{"formula": "fragmentation of an isolated TaF(NH2) molecule into TaF⁻ and NH2 upon electron attachment", "xc": "r2SCAN-D4//ωB97X-D3(BJ)", "remark": "not checked against measurements; a ground state's spin is unsure", "reaction threshold energy from thermochemistry at 0 K [eV]": 3.95}
{"formula": "the gas-phase dissociative ionization e⁻ + InH(NEt2) → InH⁺ + NEt2 + 2 e⁻", "xc": "ωB97M-V//ωB97X-D3(BJ)", "remark": "not checked against measurements", "reaction threshold energy from thermochemistry at 0 K [eV]": 9.06}
{"formula": "gas-phase dissociative electron attachment e⁻ + MoCpCl(CO)2 → MoCp(CO)2 + Cl⁻", "xc": "r2SCAN-D4//ωB97X-D3(BJ)", "remark": "not checked against measurements; a ground state's spin is unsure", "reaction threshold energy from thermochemistry at 0 K [eV]": 0.42}
{"formula": "gas-phase dissociative ionization e⁻ + GeH2(tBu) → GeH2⁺ (as loosely held pieces) + tBu + 2 e⁻", "xc": "B2GP-PLYP-D3(BJ)//ωB97X-D3(BJ)", "remark": "not checked against measurements", "reaction threshold energy from thermochemistry at 0 K [eV]": 10.61}
{"formula": "gas-phase ion-pair formation e⁻ + FeCp(NH2) → FeCp⁺ + NH2⁻ + e⁻", "xc": "B2GP-PLYP-D3(BJ)//ωB97X-D3(BJ)", "remark": "not checked against measurements", "reaction threshold energy from thermochemistry at 0 K [eV]": 9.62}
{"formula": "gas-phase electron-impact dissociative ionization e + Si(NH2)2 → Si(NH2)⁺ + NH2 + 2e", "xc": "CCSD(T)//ωB97X-D3(BJ)", "remark": "not checked against measurements", "reaction threshold energy from thermochemistry at 0 K [eV]": 11.08}
{"formula": "the gas-phase dissociative electron attachment e⁻ + Si(SiH3)Cl3 → Si(SiH3)Cl2 + Cl⁻", "xc": "ωB97M-V//ωB97X-D3(BJ)", "remark": "not checked against measurements", "reaction threshold energy from thermochemistry at 0 K [eV]": 1.07}
{"formula": "gas-phase electron-impact dissociative ionization B(CF3)Cl2 + e⁻ → Cl⁺ + B(CF3)Cl + 2e⁻", "xc": "B2GP-PLYP-D3(BJ)//ωB97X-D3(BJ)", "remark": "not checked against measurements", "reaction threshold energy from thermochemistry at 0 K [eV]": 18.05}
{"formula": "gas-phase electron-impact dissociative ionization SbO(OH)2 + e⁻ → O⁺ + Sb(OH)2 + 2e⁻", "xc": "CCSD(T)//ωB97X-D3(BJ)", "remark": "not checked against measurements", "reaction threshold energy from thermochemistry at 0 K [eV]": 16.74}
{"formula": "gas-phase dissociative electron attachment e⁻ + imidazole → C3H3N2⁻ (SMILES C1=CN=C[N]1) + H", "xc": "CCSD(T)//ωB97X-D3(BJ)", "remark": "not checked against measurements", "reaction threshold energy from thermochemistry at 0 K [eV]": 1.48}
{"formula": "gas-phase electron-impact dissociative ionization CHFClBr + e⁻ → Cl⁺ + CHFBr + 2e⁻", "xc": "PBE0-D3(BJ)//ωB97X-D3(BJ)", "reaction threshold energy from thermochemistry at 0 K [eV]": 16.35}
{"formula": "gas-phase DEA channel AlCl(OH2) + e⁻ → Al(OH2)⁻ (rearranged) + Cl", "xc": "PBE0-D3(BJ)//ωB97X-D3(BJ)", "remark": "not checked against measurements", "reaction threshold energy from thermochemistry at 0 K [eV]": 2.41}
{"formula": "the gas-phase ion-pair formation e⁻ + HC3N → NCC⁻ + CH⁺ + e⁻", "case": "parent molecule: cyanoacetylene", "xc": "CCSD(T)//ωB97X-D3(BJ)", "remark": "not checked against measurements", "reaction threshold energy from thermochemistry at 0 K [eV]": 17.03}
{"formula": "gas-phase dissociative ionization e⁻ + MeC≡CMe → CH3CC⁺ (rearranged) + CH3 + 2 e⁻", "case": "parent molecule: 2-butyne", "xc": "r2SCAN-D4//ωB97X-D3(BJ)", "reaction threshold energy from thermochemistry at 0 K [eV]": 13.89}
{"formula": "gas-phase dissociative electron attachment e⁻ + MoO2(Me-amd)2 → MoO2(Me-amd)⁻ + Me-amd", "case": "Me-amd: N,N'-dimethylacetamidinato", "xc": "PBE0-D3(BJ)//ωB97X-D3(BJ)", "remark": "not checked against measurements", "reaction threshold energy from thermochemistry at 0 K [eV]": 1.76}
{"formula": "gas-phase ion-pair process e⁻ + Mo(CO)(NO) → Mo(CO)⁺ + NO⁻ + e⁻", "xc": "ωB97M-V//ωB97X-D3(BJ)", "remark": "not checked against measurements; unsure, as CCSD(T) disagrees; a ground state's spin is unsure", "reaction threshold energy from thermochemistry at 0 K [eV]": 8.58}
{"formula": "gas-phase ion-pair process e⁻ + Fe(PF3)2 → Fe(PF3)⁺ + PF3⁻ + e⁻", "xc": "r2SCAN-D4//ωB97X-D3(BJ)", "remark": "not checked against measurements", "reaction threshold energy from thermochemistry at 0 K [eV]": 8.50}
{"formula": "gas-phase electron-impact dissociative ionization e + HfF2(OH)2 → HfF2(OH)⁺ + OH + 2e", "xc": "PBE0-D3(BJ)//ωB97X-D3(BJ)", "remark": "not checked against measurements", "reaction threshold energy from thermochemistry at 0 K [eV]": 13.02}
{"formula": "dissociative electron ionisation of isolated Si(GeH3)F3 (products: SiF3, GeH3⁺, 2 e⁻)", "xc": "PBE0-D3(BJ)//ωB97X-D3(BJ)", "remark": "not checked against measurements", "reaction threshold energy from thermochemistry at 0 K [eV]": 11.32}
{"formula": "dissociative electron attachment to gas-phase CH2(SiCl3)2 yielding H⁻ and SiCl3CHSiCl3", "case": "parent molecule: bis(trichlorosilyl)methane", "xc": "PBE0-D3(BJ)//ωB97X-D3(BJ)", "remark": "not checked against measurements", "reaction threshold energy from thermochemistry at 0 K [eV]": 3.55}
{"formula": "gas-phase electron-impact dissociative ionization C2F5CN + e⁻ → F⁺ + CF2CF2CN + 2e⁻", "case": "parent molecule: pentafluoropropionitrile", "xc": "PBE0-D3(BJ)//ωB97X-D3(BJ)", "reaction threshold energy from thermochemistry at 0 K [eV]": 22.57}
{"formula": "electron-impact fragmentation of GeCl3(NC4H8) gas into the cation GeCl2(NC4H8)⁺ and the atomic anion Cl⁻", "case": "ligand: pyrrolidino", "xc": "B2GP-PLYP-D3(BJ)//ωB97X-D3(BJ)", "remark": "not checked against measurements", "reaction threshold energy from thermochemistry at 0 K [eV]": 7.39}
{"formula": "gas-phase dissociative electron attachment e⁻ + GeH3(OMe) → GeH2(OMe) + H⁻", "xc": "r2SCAN-D4//ωB97X-D3(BJ)", "remark": "not checked against measurements", "reaction threshold energy from thermochemistry at 0 K [eV]": 2.69}
{"formula": "gas-phase ion-pair formation e⁻ + GeCl4(NMe3) → GeCl3(NMe3)⁺ + Cl⁻ + e⁻", "xc": "r2SCAN-D4//ωB97X-D3(BJ)", "remark": "not checked against measurements", "reaction threshold energy from thermochemistry at 0 K [eV]": 5.60}